First-principles data

| formula | case | functional | remark | Fermi level, counted upwards from the conduction band minimum, at which the ion takes two electrons and parts into a neutral O vacancy and a distant ion (charge +1) [eV] |
|---|---|---|---|---|
| amorphous indium zinc oxide (1:1 In:Zn) with one O replaced by F | at an O site originally bonded to Zn at 1.92 Å, Zn at 1.96 Å, Zn at 2.04 Å, In at 2.21 Å | DD-PBE0 | a learned potential made the glass; not checked against measurements; one site in one model; includes a lasting rearrangement of the glass | 0.68 |
| single F-for-O substitution in an amorphous InGaZnO4 model obtained by cooling at 3 K ps⁻¹ | at an O site originally bonded to Ga at 1.85 Å, Zn at 1.96 Å, In at 2.16 Å, In at 2.38 Å | DD-PBE0 | a learned potential made the glass; not checked against measurements; one site in one model | -0.13 |
| amorphous gallium zinc oxide (1:1 Ga:Zn) with one O replaced by Cl | at an O site originally bonded to Ga at 1.83 Å, Ga at 1.88 Å, Zn at 1.99 Å | HSE06 | a learned potential made the glass; not checked against measurements; one site in one model; includes a lasting rearrangement of the glass | 0.43 |
| amorphous indium gallium oxide (2:1 In:Ga) with one O replaced by F | at an O site originally bonded to In at 2.08 Å, In at 2.14 Å, In at 2.15 Å, In at 2.40 Å | DD-PBE0 | a learned potential made the glass; not checked against measurements; one site in one model | 0.68 |